Simulation summary

Formula & Symmetry & Case & Theory & Remark & Volumetric strain [%] \\
\hline
TlSeS & P2$_{1}$/c & at 6 GPa & rev-vdW-DF2 & doubtful: the cells may differ in a second way, such as a distortion that only some of them made, so their differences needn't come from the stated change & -20.32 \\
PbSi5Ge6 & P3m1 & at 1 GPa & r²SCAN & - & -1.319 \\
Zr$_{2}$S & P6$_{3}$/mmc & at 5 GPa & r²SCAN & - & -3.684 \\
Mn$_{3}$Sn & P6$_{3}$/mmc & at 4 GPa & GGA-PBEsol & - & -2.201 \\
MgScTi4Co6 & I4/mmm & at 10 GPa & GGA-PBEsol & - & -5.816 \\
Sr4PBiS & I4mm & at 2 GPa & HSE & - & -5.028 \\
Cr$_{2}$Mn$_{3}$Al & P4/mmm & at 5 GPa & r²SCAN & - & -1.882 \\
Ta$_{2}$GaC MAX phase & P6$_{3}$/mmc & at 16 GPa & r²SCAN & - & -6.320 \\
TaVPd & P4mm & at 1.5 GPa & r²SCAN & - & -0.729 \\
C$_{3}$H$_{12}$GaN & R3m & at 4 GPa & HSE06+D3 & - & -19.65 \\
Mg$_{2}$GdAg & I4/mmm & at 1.5 GPa & GGA-PBEsol & - & -2.676 \\
α-CTa2 & P-3m1 & at 7.5 GPa & r²SCAN & - & -2.564 \\
Hf$_{9}$Ni$_{11}$ & I4/m & at 6 GPa & r²SCAN & - & -3.373 \\
TaNbAu6Zn4 & P4/mmm & at 10 GPa & r²SCAN & - & -5.492 \\
TiO$_{2}$ & P6$_{3}$/mmc & at 4 GPa & GGA-PBEsol & - & -3.797 \\
Ti$_{2}$ZrRuN$_{4}$ & P$\bar{6}$m2 & at 9 GPa & r²SCAN & - & -3.342 \\
PdCo3GeSi3 & R3 & at 20 GPa & r²SCAN & - & -7.650 \\
BaAl$_{2}$Ga$_{2}$O$_{7}$ & P6$_{3}$/m & at 3 GPa & HSE & - & -1.793 \\
CuSnSb2 & I-42d & at 1.5 GPa & r²SCAN & - & -2.593 \\
Pd$_{8}$Al & I4/mmm & at 6 GPa & r²SCAN & - & -2.953 \\
Ba2AuAg3Ge4 & P-4m2 & at 1.5 GPa & r²SCAN & - & -2.131 \\
Sr$_{3}$PbSn$_{2}$O$_{9}$ & P$\bar{3}$m1 & at 8 GPa & HSE & - & -4.526 \\
CsLiTeBr$_{4}$Cl$_{2}$ & C2 & at 2 GPa & HSE & - & -12.60 \\
V5Se4 & I4/m & at 4 GPa & r²SCAN & - & -3.191 \\